Computed values

* PdPtBi2 in P-3m1, (10-11) surface: r²SCAN work function 4.17 eV
* pyrochlore gadolinium stannate: r²SCAN volume 13.1 Å³/atom
* SSe4Zn5(11-20) slab in No. 160: r2SCAN+rVV10 ionization potential 6.01 eV
* AlGeMn6 in No. 123, spin polarisation off: r²SCAN density 8.02 g/cm³, cohesive energy 3.03 eV/atom, states at Fermi level 1.549 per eV per atom
* TiAl in R-3m: r²SCAN (remark: the magnetic order is undecided) largest atomic moment 0.59 μB, magnetisation 0.28 T, size of the spin polarisation at Fermi level 13 %
* Mg2ZnS3 in Cc: the study of doping limits (r2SCAN, against HSE06's band edges) n-type doping limit below the conduction-band bottom 0.11 eV, p-type doping limit above the valence-band top 0.29 eV
* Ba3Al3N5 in P-1: r²SCAN electronic permittivity by r2SCAN 5.68
* monoclinic HfO2 in P21/c, interstitial Li: r2SCAN, against HSE06's band edges defect's donor level, below the conduction-band bottom 0.51 eV, defect's deepest level, from the nearer band edge 0.51 eV
* zircon-type erbium orthophosphate: r²SCAN (remark: 4f levels left out) theoretical band gap 6.94 eV
* CeCo3Cu2 in P6/mmm: r²SCAN volume 14.3 Å³/atom
* BaTa2V2O11 in R-3m: HSE06 magnetic moment 0.00 μB/atom
* Lu2Se in No. 194: r²SCAN shear modulus 45 GPa, Young's modulus 111 GPa
* DyMnOs in No. 63: r²SCAN shear modulus 47 GPa, Young's modulus 127 GPa
* γ-cobalt(II) orthosilicate: HSE06 theoretical band gap 3.71 eV
* C2HfMo in No. 160, neutral C vacancy, μ_C at the C-rich limit: r²SCAN formation energy 2.14 eV
* S3SeZn4 in No. 121: the study of doping limits (r2SCAN+rVV10, against HSE06's band edges) p-type doping limit above the valence-band top -0.33 eV, n-type doping limit below the conduction-band bottom 0.12 eV